Calculated properties

tetragonal Pr2Fe2O3Se2 (I4/mmm), -3% (001) biaxial strain
functional: GGA-PBEsol
remark: doubtful
DOS within ~0.2 eV of EF: 2.154 states/eV per atom
E_strain: 14.07 meV per atom

tetragonal HfTa2WO10 (P4), 10 GPa
functional: PET-OMAD-S+D3(BJ) (machine-learned potential)
V/N: 11.6 Å³/atom

monoclinic TiSn2Pt2Se10 (C2/m), 6 GPa
functional: OFR2
DOS within ~0.4 eV of EF: 0.216 states/eV per atom

tetragonal MnFe5Pt2 (I4/mmm), with the lattice vectors of MnFe5Co2
functional: GGA-PBEsol
net magnetic moment μ: 1.75 μ_B/atom

monoclinic SrHg2Sn2 (P21/m)
functional: PET-OMat-S (machine-learned potential)
bulk modulus B0: 39 GPa

CuSn5Sb4 (I4/mmm)
functional: PET-OMat-S (machine-learned potential)
C44: 6.13 GPa
ν_VRH: 0.358

tetragonal Zn7CuO8 (P4/mmm), -2% (110) biaxial strain
functional: HSE
net magnetic moment μ: 0.06 μ_B/atom

tetragonal Ga2Se2Te (I41md), -1.5% (001) biaxial strain
functional: r²SCAN
theoretical bandgap: 2.05 eV